First-principles data

r²SCAN+rVV10 predicts that AgRh₂Te₄ (#227) has a reflectivity at 450 nm of 45 %, a reflectivity at 550 nm of 47 %, a reflectivity at 633 nm of 47 % and a reflectivity at 650 nm of 47 %.
r²SCAN+rVV10 predicts that C₁₀H₁₂S₄ (#2) has a C 2p electron count per atom (filled states) of 3.2, a H 1s electron count per atom (filled states) of 0.6, a DOS-weighted average of E − E_VBM over occupied H 1s states of -6.70 eV, a S 3p electron count per atom (filled states) of 3.9 and a DOS-weighted average of E − E_VBM over occupied S 3p states of -5.17 eV.
r2SCAN gives Sc₅RuRh₄ (#123) a density of states at the Fermi level of 0.27 per eV per atom.
r2SCAN predicts that YZn₁₁Ga (#12) has an unscreened Drude plasma frequency ħω_p of 5.82 eV, a minimum unscreened plasma energy over polarizations of 5.19 eV, a lowest volume plasmon energy Ep of 12.84 eV, a Q_LSP (−ε′/ε″) at 633 nm of 0.09, a solar absorptance of an opaque sample of 31 % and a daylight transmission at 10 nm thickness of 8 %.
r2SCAN gives CoZn (P4/nmm) a product of resistivity and electron mean free path along the least favourable axis of 12.8 ×10⁻¹⁶ Ω m² and a transport spin polarization of 68 %.
r²SCAN+rVV10 predicts that C₁₂H₈Ag₃N₃O₇ (#2) has an elastic constant C45 of -0.9 GPa, an elastic constant C46 of -0.4 GPa and an elastic constant C56 of 0.1 GPa.
r2SCAN predicts that EuTmCuS₃ (#63) has a Cu–S nearest-neighbor distance of 2.31 Å, a Tm–S nearest-neighbor distance of 2.70 Å and a Eu–S nearest-neighbor distance of 2.93 Å.
r2SCAN predicts that triclinic dimagnesium diborate has a mean Bader basin volume V_Bader of Mg of 4.7 Å^3, a mean Bader basin volume V_Bader of B of 1.5 Å^3 and a mean Bader basin volume V_Bader of O of 14.6 Å^3.
r2SCAN gives Mg₃TiPt₄ (#123) an incompressibility of 145 GPa.
r2SCAN predicts that Y₃Ni₂Si₂ (#71) has an unscreened Drude plasma frequency ħω_p of 2.88 eV, a minimum unscreened plasma energy over polarizations of 2.18 eV, a lowest volume plasmon energy Ep of 14.73 eV, a Q_LSP (−ε′/ε″) at 633 nm of 0.28, a solar absorptance of an opaque sample of 44 % and a daylight transmission at 10 nm thickness of 37 %.
r²SCAN+rVV10 gives Ru₃(CO)₆Cl₆·8H₂O (#2) a ΔHf of -0.96 eV/atom.
r²SCAN shifted to the HSE06 gap gives TiSn7O16 (Immm) a refractive index for 589 nm light polarised parallel to the a-axis of 2.02, a refractive index along the b axis at 589 nm of 2.00 and a RI at 589 nm (along c) of 2.11.
HSE06 gives ZnTiSn(PO4)3 (R3c) a calculated Eg of 2.20 eV.
r²SCAN+rVV10 gives Cs2SnO12H6 (P-3) an elastic constant C15 of 2.3 GPa.
HSE06 gives ordered Rb₀.₅Na₀.₅YF₄ (#47) a calculated Eg of 8.61 eV.
r2SCAN gives Y₂SbO₂ (#139) an unscreened plasma frequency of 4.77 eV, a root-mean-square Fermi velocity of 11.6 ×10⁵ m/s, a ρ0 × λ of 25.0 ×10⁻¹⁶ Ω m², a minimum plasma frequency of 0.32 eV, a highest plasma frequency ωp in any direction of 5.84 eV and a resistivity scaling figure of merit ρλ for the best axis of 16.7 ×10⁻¹⁶ Ω m².
r2SCAN predicts that Sr₂AuGa₄Ge₃ (#115) has an absorptive part of the interband relative permittivity at 0.5 eV of 82, an absorptive part of the interband relative permittivity at 0.75 eV of 31, an absorptive part of the interband relative permittivity at 1 eV of 26, an absorptive part of the interband relative permittivity at 1.25 eV of 23, an absorptive part of the interband relative permittivity at 1.5 eV of 22 and an absorptive part of the interband relative permittivity at 2 eV of 26.
r2SCAN gives VMo₂Ir₃ (#47) a volume-normalized absorption cross section of a small nanosphere in water (400–700 nm) of 7.8 μm²/μm³ and a volume-normalized absorption cross section of a small nanosphere in water (700–1350 nm) of 3.8 μm²/μm³.
r²SCAN+U gives Ti₂O₃ (dititanium trioxide) (#71) a Pugh's ratio B/G of 2.29, a longitudinal sound velocity vL of 8.34 km s⁻¹, a transverse wave speed cT of 4.38 km s⁻¹, a Debye velocity of 4.90 km s⁻¹, a θ_Debye of 651 K and a κ_min of 1.9 W/m-K. Experimentally, Ti2O3 (α-Al2O3 type (trigonal), R-3c) has a Debye temperature of 689.6 K (single crystal, 300 K, from elastic constants, from Hill average moduli, ultrasonic pulse). Experimentally, Ti2O3 (α-Al2O3 type, R-3c) has a longitudinal speed of sound of 8.535 km/s (296 K, Hill average of single-crystal constants, ultrasonic pulse) and a transverse speed of sound of 4.529 km/s (300 K, Hill average of single-crystal constants, ultrasonic pulse).
r2SCAN gives CaAg4Al6 (P-6m2) an elastic constant C11 of 105 GPa, an elastic constant C12 of 90.5 GPa, an elastic constant C13 of 60.8 GPa, an elastic constant C33 of 131 GPa and an elastic constant C44 of 34.8 GPa.
r²SCAN+rVV10 predicts that Cs4ErY3Se8 (R-3m) has a mean atomic volume of 31.8 Å^3/atom.
r2SCAN predicts that Co₂PdPt₃ (#123) has a magnetisation μ0M of 0.79 T and a DOS spin polarization at EF of -54 %.
r²SCAN+rVV10 gives Ba2UNpS6 (P21/c) a fully spin-polarised energy range at the top of the valence band of 1.51 eV and an opposite-spin conduction band edge above the CBM of 0.73 eV.
r2SCAN predicts that La₂Cu₃Ga₅ (#115) has a mean Bader basin volume V_Bader of La of 22.3 Å^3, a mean Bader basin volume V_Bader of Cu of 16.4 Å^3 and a mean Bader basin volume V_Bader of Ga of 18.7 Å^3.